DFT results

M-phase (P21/c) HfO$_{2}$ (111) film with 2 layers of metal ions and vacuum on both sides, H$_{2}$O coverage of 4 per 49 Å² on each side by r²SCAN+rVV10 (remark: the same calculation in HSE06 missed its lab check; sensitive to the arrangement of H; the k-mesh can miss a band edge) -> ionisation energy (from the bulk band edge, mean of both faces) 6.39 eV
unsupported (110) slab of rutile TiO$_{2}$ (space group P42/mnm) containing 4 cation layers, 2×1 in-plane cell, uptake of 4 H$_{2}$O per face per 38 Å² by r²SCAN+rVV10 (remark: not checked against measurements; some molecules are loosely bound and turn easily; sensitive to the arrangement of H; the k-mesh can miss a band edge) -> ionisation energy (mean of both faces) 6.59 eV, electron affinity (mean of both faces) 4.19 eV, calculated band gap (counting any surface states) 2.40 eV
isolated slab with 6 metal-atom layers built from bulk ferroelectric Pca21 ZrO$_{2}$ in the (010) orientation, polar axis along c, under -3% biaxial strain, clean surfaces by HSE06 on r²SCAN+rVV10 geometries (remark: not checked against measurements; the k-mesh can miss a band edge) -> ionisation energy (face with the higher vacuum level) 8.39 eV, ionisation energy (face with the lower vacuum level) 8.34 eV, electron affinity (face with the higher vacuum level) 3.39 eV, electron affinity (face with the lower vacuum level) 3.35 eV, calculated band gap (counting any surface states) 5.00 eV
a free-standing (111) film of 2 cation layers cut from polar orthorhombic (Pca21) Hf0.5Zr0.5O2, polar axis c, Hf and Zr in alternate planes, with 1 × (F⁻ added on the positive face and O replaced by F on the negative face) per 45 Å² cell by HSE06 on r²SCAN+rVV10 geometries (remark: not checked against measurements; the k-mesh can miss a band edge) -> ionisation energy (polarization's positive face) 8.31 eV, ionisation energy (polarization's negative face) 7.73 eV, electron affinity (polarization's positive face) 2.96 eV, electron affinity (polarization's negative face) 2.38 eV, calculated band gap (counting any surface states) 5.35 eV
a free-standing (110) film of 16 cation layers cut from zinc blende (F-43m) GaN, indexed on a 4.5 × 4.5 × 4.5 Å cell, bare by one-shot HSE06 on r²SCAN+rVV10 orbitals and geometries (remark: this method missed its lab check; the k-mesh can miss a band edge) -> ionisation energy (from the bulk band edge, mean of both faces) 6.69 eV
unsupported (101) slab of rutile GeO$_{2}$ (space group P42/mnm) containing 6 cation layers, both in-plane lattice parameters strained by -2%, bare faces by r²SCAN+rVV10 (remark: the same calculation in HSE06 missed its lab check; the k-mesh can miss a band edge) -> ionisation energy (from the bulk band edge, mean of both faces) 8.06 eV
freestanding (11$\bar{2}$0)-oriented film of wurtzite ZnO (P63mc, 10 cation layers thick), HF coverage of 3 per 29 Å² on each side by one-shot HSE06 on r²SCAN+rVV10 orbitals and geometries (remark: not checked against measurements; sensitive to the arrangement of H; the k-mesh can miss a band edge) -> ionisation energy (mean of both faces) 7.96 eV, electron affinity (mean of both faces) 4.98 eV, calculated band gap (counting any surface states) 2.99 eV
unsupported 7-cation-layer slab model of the (01$\bar{1}$2) surface of α-Al$_{2}$O$_{3}$ (corundum, R$\bar{3}$c), indices based on a 4.8 × 4.8 × 13.0 Å unit cell, bare surfaces by one-shot HSE06 on r²SCAN+rVV10 orbitals and geometries (remark: not checked against measurements; the k-mesh can miss a band edge) -> ionisation energy (face with the higher vacuum level) 8.55 eV, ionisation energy (face with the lower vacuum level) 6.66 eV, electron affinity (face with the higher vacuum level) 3.49 eV, electron affinity (face with the lower vacuum level) 1.60 eV, calculated band gap (counting any surface states) 5.06 eV